Calculated properties

compound, case, theory, remark, result
gaseous GaF3(PMe3), name: trifluoro(trimethylphosphine)gallium, binary-encounter-Bethe (BEB) theory on G0W0 levels//ωB97X-D3(BJ), not checked against measurements, electron-impact TICS at 12 eV 0.0751 Å²; electron-impact TICS at 15 eV 0.886 Å²; electron-impact TICS at 20 eV 4.43 Å²; electron-impact TICS at 30 eV 10.4 Å²; electron-impact TICS at 50 eV 16.1 Å²; electron-impact TICS at 70 eV 17.8 Å²
Zr substituting for Ni at the Σ5 (210)[001] symmetric tilt grain boundary in CsCl-type NiAl, "one Zr atom per 0.37 nm² of boundary, pulled along its normal at 0 K with the lateral lattice held, 88-site bicrystal 5.7 Å across at its narrowest with boundaries 14 Å apart", RPBE, "not checked against measurements; a rearranged structure's, as it gave way in part first, so it may depend much on the loading steps; usually a few % past an instability", σ_ideal (peak normal tensile stress) 12.2 GPa
Si at the Σ5 (001) twist grain boundary in fcc Al, one solute atom per 0.80 nm², DFT (r2SCAN), not checked against measurements, energy change on moving the solute from a substitutional site in bulk Al to the free-surface site where cleavage leaves it -0.30 eV
alpha-gallium mononitride, "P-for-N substitution next to a B-for-Ga substitution (P_N–B_Ga), charge 0, Cs symmetry, local vibrational mode: the 6th highest of 7, in a phonon gap", DFT (r2SCAN), "its lab check passed, but had no case like this", harmonic vibrational frequency shift on substituting ¹⁰B for the defect's ¹¹B 4.0 cm-1
(111)-oriented polar orthorhombic HfO2 (space group Pca2_1) between short-circuited (0001)-oriented ruthenium electrodes, "6 cation planes thick, hcp Ru strained to fit the film, abrupt single-domain model, polarization counted from cubic fluorite, with 1/2 O removed and 1/2 N added for each outermost cation at its top interface, polarized toward the top interface", PBEsol with a finer k-mesh on r2SCAN+rVV10 geometries, not checked against measurements; includes any change in the interface's reconstruction, "energy change from the stoichiometric interface (relative to O2 and N2 at 0 K, uncorrected) 1.75 eV per O replaced"
Ge in place of one Ni atom 5.0 Å below the Ni/Si-terminated NiSi(010) surface, axes b < a < c, rev-vdW-DF2, this method missed its lab check on pure metals, E_f(Ge_Ni) vs. solid Ge and FM bulk Ni 3.14 eV
dimethylaminotrimethylsilane (DMATMS) inhibitor on uncovered Nb(110), "coverage 0.81 per nm², intact", rev-vdW-DF2, the same calculation in r2SCAN+rVV10 missed its lab check, adsorbate binding energy E_b (more negative = stronger binding) -0.93 eV
rock-salt MgO with 1 Hf for Mg and 1 Mg vacancy in 16 formula units, "lowest arrangement found, stress-free, space group I4/mmm", r2SCAN+rVV10, not checked against measurements, ECN of Hf 6; largest hafnium shift from the ideal position 0.00 angstrom; largest oxygen shift from the ideal position 0.13 angstrom
"(Na, Y) co-doped layered hexagonal ZnO with 16.7% Na and 16.7% Y on the cation sites, layers held flat", "stress-free, one quasi-random Zn32Na8Y8O48 cell", DFT (r2SCAN), not checked against measurements, total energy relative to the wurtzite structure 41.8 meV per formula unit
reaction Ir(CH2CHCH2)* → Ir(CH2CHCH)* + H* on Si-terminated IrSi(011) (axes b < a < c) precovered with 15.3 Si per nm², 1.57 nm² cell, harmonic transition-state theory on optB88-vdW//rev-vdW-DF2, the same calculation in rev-vdW-DF2 missed its lab check on clean surfaces' barriers; the surface itself rearranges; the layer is metastable, "300 °C reverse rate constant per site at unit coverages, log10(k/s⁻¹) -6.8"
rearranged configuration of clean monoclinic ZrO2(001) after HCl adsorption at 5.6 molecules/nm², "reaction HCl(g) → HCl(surface, split or whole), 1.07 nm² cell", RPBE//r2SCAN+rVV10, "not checked against measurements; a rebuilt layer, which a real surface needn't reach", mean energy of reaction for building up this coverage from zero -0.75 eV; mean differential reaction energy over the coverage step from 2.8 per nm² to this coverage -0.31 eV
Ni at the coincidence boundary between Ru (0001) and TiN (001), "one solute atom per 1.01 nm², matched at 16:11 surface cells, rotated by 4.3°, TiN strained by 3.1% and -0.2%", DFT (PBEsol), "not checked against measurements; an idealized interface, with no sites tried inside the TiN", "minimum segregation energy over all sites, relative to a substitutional site in bulk Ru (negative if bound) -1.26 eV"
beta-trisilicon tetranitride, "N vacancy next to a B-for-Si substitution (V_N–B_Si), on the N site with 3 Si neighbours at a mean 1.73 Å, net spin 1 μB at charge +1 and 0 μB at charge 0", DD-r2SCAN, one charge is never the lowest (negative U); such values missed their lab check, "reorganisation energy λ for q = +1, starting at the q = 0 equilibrium geometry 1.48 eV; HR factor, q = +1, starting at the q = 0 geometry 38; ħΩ (charge +1, +1/0 configuration coordinate) 35 meV; reorganisation energy λ for q = 0, starting at the q = +1 equilibrium geometry 1.78 eV; HR factor, q = 0, starting at the q = +1 geometry 35; ħΩ (charge 0, +1/0 configuration coordinate) 47 meV"
reaction Sc(acac)3(g) + SiH4(g) → ScSi(s) + 9/2 C2H2(g) + 6 CO(g) + 8 H2(g), acac: acetylacetonate, optB88-vdW//rev-vdW-DF2, "this method missed its lab check, putting depositions too far uphill", electronic energy of reaction 24.47 eV; ΔG at 200 °C with each gas at 1 bar 10.95 eV; ΔG at 300 °C with each gas at 1 bar 8.58 eV; ΔG at 400 °C with each gas at 1 bar 6.20 eV
SiHF(CH3)2 + HF → SiHF2CH3 + CH4 (gas-phase protonolysis), -, CCSD(T)//ωB97X-D3(BJ), the same calculation in ωB97M-V missed its lab check on activation energies, H(TS) − H(separated reactants) at 298 K on the singlet (S = 0) surface 134.8 kJ/mol
gaseous Hf(SiCl3)(NMe2)3, name: tris(dimethylamido)(trichlorosilyl)hafnium, G0W0@ωB97X-D3(BJ)//ωB97X-D3(BJ), not checked against measurements, "binding energy of occupied level 1 counted down from the HOMO, degenerate levels counted once 8.7 eV; binding energy of occupied level 2 counted down from the HOMO, degenerate levels counted once 8.9 eV; binding energy of occupied level 3 counted down from the HOMO, degenerate levels counted once 8.9 eV; binding energy of occupied level 4 counted down from the HOMO, degenerate levels counted once 10.9 eV; binding energy of occupied level 5 counted down from the HOMO, degenerate levels counted once 11.2 eV; binding energy of occupied level 6 counted down from the HOMO, degenerate levels counted once 11.6 eV"